Within r²SCAN+rVV10, Na2CeMgTe4 (P2/m) is found to have an electron mass parallel to the b-axis of 16 mₑ.
Within r²SCAN, Zn3BeO4 (I-42m) is found to have an in-plane electron effective mass m*ab of 0.29 mₑ and an effective electron mass in the c direction of 0.30 mₑ.
Within r²SCAN+rVV10, NaPaI4 (C2/m) is found to have an electron mass parallel to the b-axis of 1.2 mₑ, an effective mass of electrons at an angle of 12° to the normal of the ab plane of 6.3 mₑ and an electron effective mass me* at 12° from a of 11 mₑ.
Within r²SCAN+U, CaCr(PO4)2 (C2/m) is found to have a conduction-band effective mass along a of 0.57 mₑ, an electron mass parallel to the b-axis of 5.1 mₑ and an effective mass of electrons along the ab-plane normal of 7.3 mₑ.
PdGeRuO6 (P42nm) was studied in r²SCAN, where its in-plane electron effective mass m*ab equals 2.5 mₑ and its effective electron mass in the c direction equals 5.0 mₑ.
alpha-Na2PtO3 was studied in r²SCAN, where its conduction-band effective mass along a equals 1.5 mₑ, its effective mass of electrons along the ab-plane normal equals 2.1 mₑ and its electron mass parallel to the b-axis equals 2.5 mₑ.
Within r²SCAN, CsRhMo2O8 (P-3m1) is found to have an in-plane electron effective mass m*ab of 2.0 mₑ.
Within r²SCAN, MnGa2S4 (Pm) is found to have an electron mass parallel to the b-axis of 0.48 mₑ, an electron effective mass me* at 4° from c of 0.60 mₑ and a CB effective mass me* at 4° from the a* direction of 1.4 mₑ.
Within r²SCAN, K2Al2Sb2O7 (P-3m1) is found to have an in-plane electron effective mass m*ab of 0.60 mₑ and an effective electron mass in the c direction of 1.1 mₑ.
Within r²SCAN+rVV10, Li4TlBr5 (P3m1) is found to have an in-plane electron effective mass m*ab of 0.74 mₑ.
Within r²SCAN+rVV10, C14H14Zr (Cc) is found to have an effective electron mass at 9° to the [101] direction of 1.8 mₑ, an effective electron mass at 3° to the [10−1] direction of 3.7 mₑ and an electron mass parallel to the b-axis of 4.4 mₑ.
Within r²SCAN, Y3RuO7 (C2221) is found to have an effective electron mass in the c direction of 0.59 mₑ, an electron mass parallel to the b-axis of 2.6 mₑ and a conduction-band effective mass along a of 7.3 mₑ.